Simulation summary

(0001) face of alpha-quartz SiO₂ bearing 9.7 fluorine atoms per square nanometer, etch step (*O)SiF3 + CH3F(g) → *OCH3 + SiF4(g) (CH3F breaking the last Si-O back bond; once the site has reacted with 1 HF), cell area 1.44 nm² by HSE06-D3(BJ)//r²SCAN+rVV10 (remark: r2SCAN+rVV10 missed its lab check on barriers; a barrierless path may exist; a higher saddle may lie on the way; other bonds change too; the saddle covers only a later part of the step; the saddle covers only part of the step) → reverse barrier (from the adsorbed products) 3.52 eV